First-principles data

Compound, Functional, Remark, Result
"H hopping along Si⁰-Si²⁺-O at a Si(001)/SiO2 interface, model A (entry 20: Si-Si 2.36 Å, Si-O-Si 139°) with charge +1", "HSE06 (VASP, on relaxed structures)", -, formation energy relative to the atom in crystalline Si and a host with the same charge -1.37 eV
"germanium diffusion via Si⁰–Si²⁺–O in Si(110)/SiO2 interface model A (entry 12, d(Si–Si) = 2.35 Å, ∠Si–O–Si = 137°)", "HSE06 (VASP, on relaxed structures, cutoff ev: 550, fock grid: Normal, force limit: 0.02, mesh: 3)", -, energy change in the hop -0.02 eV
oxidative addition of the HOH2Si–SeH bond to Al(OH), CCSD(T) at the basis limit, -, binding energy of the complex 30.14 kJ/mol; insertion barrier 69.22 kJ/mol; reaction energy -108.66 kJ/mol
"O-to-O jump of Be across the Ge dopant replacing Si⁴⁺ in amorphous SiO2 model E (site 141, Si-O-Si bond angles of 164° and 120°)", HSE06, -, formation energy relative to the atom in crystalline Si -1.04 eV; migration barrier 0.94 eV
oxygen on a monolayer of Ir on Pd on Cu(111) at +4.2% strain, "HSE06 (our DFT code, k points: 12)", -, O adsorption energy at 1/4 ML -2.30 eV; change in work function at 1/4 ML 0.12 eV
"oxygen diffusion step along O–Si(IV)–O at the interface between (001) silicon and SiO2 (model A, around site no. 12, where the Si–O–Si angles are 136° and 139°)", "r²SCAN (VASP, relaxed, cutoff ev: 600, force limit: 0.02, test path: True)", -, migration barrier 0.83 eV
Σ5 (210) coincidence site lattice (CSL) boundary in Mo, "r²SCAN (our DFT code, on a learned potential's structure, mesh ang: 45)", -, boundary energy 2.247 J/m²
Cu Σ9(221) GB with interstitial C (sites 1 and 3) and substitutional O (large-volume site) and S (small-volume site), "r²SCAN (our DFT code, on a learned potential's structure, cutoff ev: 700, mesh ang: 32)", -, segregation energy per defect -0.67 eV; boundary energy -1.37 J/m²
"Σ17(410) grain boundary in Ir, second form, with S in hole 1 and N for its roomy atom, in a 2-fold cell", r2SCAN, -, segregation energy per defect -1.38 eV; boundary energy 1.33 J/m²; excess volume 0.808 Å; specific resistance 0.705 fΩ m²
arsenic replacing silicon at site 3 (surrounded by 4 Ti and 2 Si) in atomic plane 1 of sample 7 of an amorphous Ti0.50Si0.50 contact on silicon, "r²SCAN (VASP, relaxed, k points: 4)", -, segregation energy from the bulk -1.22 eV; shift of the electron barrier -0.04 eV; volume added by the dopant 1.37 Å³
"P-doped a-Ti0.50(Si,Ge)0.50/Si0.5Ge0.5 interface (sample 15, dopant on Si site 2 of the film, next to 1 Ti, 2 Ge and 2 Si)", "HSE06 (VASP, unrelaxed, k points: 2)", -, segregation energy from the bulk -0.6 eV; shift of the electron barrier -0.239 eV
oxidative addition of the H3Si–SiH3 bond to SiCl(OH), CCSD(T) at the basis limit, -, insertion barrier 102.45 kJ/mol; reaction energy -116.33 kJ/mol; singlet-triplet gap of the attacker 261.64 kJ/mol
atomic oxygen on the Pt monolayer supported on Ir(111) at a strain of +2%, r²SCAN (VASP), -, O adsorption energy at 1/4 ML -0.94 eV; upright O vibration at 1/4 ML 450 cm⁻¹
"In_Ge at the a-Ti0.50(Si,Ge)0.50/Si0.5Ge0.5 contact (plane 4, site 3, 1 Ge + 3 Si neighbours, sample 4)", HSE06+SOC, -, segregation energy from the bulk -0.43 eV; shift of the electron barrier 0.528 eV
"oxygen on V(110), after 100 L of O2 at 350 K", the mean of r²SCAN and BEEF-vdW, a bulk oxide is more stable, adsorption energy of the last O atoms -2.47 eV; mean O adsorption energy -4.30 eV
"boron dopant replacing silicon at site 1 of atomic plane 5 (coordinated by 4 Si) at the interface between silicon and amorphous Ti0.50Si0.50, sample 5", r2SCAN, -, "volume added by the dopant -11.2 Å³; energy left once the dopant is taken out 0.00038 eV; volume change left once the dopant is taken out, in size 0.21 Å³"
"a Σ13(510) grain boundary in Cu, second form, with its roomy atom taken out and its tight atom taken out", r2SCAN, -, segregation energy per defect -1.07 eV; boundary energy 1.165 J/m²; excess volume 0.273 Å; specific resistance 0.143 fΩ m²
"C_Si in the film at the a-Ti0.50Si0.50/Si interface (sample 7, site 11, neighbors: 7 Ti, 2 Si)", a tunnelling model on HSE06+SOC, -, log10 of the contact resistivity in Ω cm² -8.94
Σ3 (110) twist grain boundary in Cu with substitutional C at the tight site, "LDA (SIESTA, on a learned potential's structure, single-ζ)", -, specific resistance 0.512 fΩ m²
P hopping along Si³⁺-NH(for O)-Si⁴⁺ at a rough Si(001)/SiO2 interface (across 5: Si-O-Si 129°), "HSE06 (VASP, on a learned potential's structure, mesh: 2)", -, migration barrier 0.23 eV
"wide sample 3 of an amorphous Ti0.50(Si,Ge)0.50 contact on Si0.5Ge0.5 with S in place of Si at site 3 of atomic layer 1 (neighboring atoms: 2 Ti, 2 Ge and 1 Si)", r2SCAN, -, "volume added by the dopant 4.07 Å³; energy left once the dopant is taken out -0.00026 eV; volume change left once the dopant is taken out, in size 0.045 Å³"
Σ11(113) grain boundary in molybdenum with carbon occupying interstitial position 1, r2SCAN, -, segregation energy per defect -2.84 eV; boundary energy 0.66 J/m²; excess volume 0.352 Å; specific resistance 0.881 fΩ m²
second variant of the (21-30) grain boundary in ruthenium with sulfur occupying interstice 1 and oxygen occupying interstice 3, "r²SCAN (our DFT code, on a learned potential's structure)", -, specific resistance 1.335 fΩ m²
"Si hopping along O-Si⁴⁺-O at a Si(001)/SiO2 interface, model A (around 17: Si-O-Si 142° and 165°) at -2.0% strain", "r²SCAN (VASP, on a learned potential's structure)", -, migration barrier 0.45 eV